Calculated properties

## (010)-oriented InN₃Sc₂ surface (C2/c), 9.6-Å-thick slab
HSE06 hybrid DFT results
theoretical smallest direct gap: 1.451 eV

## Al₄CuRu₃ (Pmmm), Ga atom occupying an Al lattice site (Ga_Al) (next to 6 Al and 8 Ru), 1-in-16 replacement
r2SCAN+rVV10+SOC results
density of states within about 0.4 eV of the Fermi level: 0.287 states/eV per atom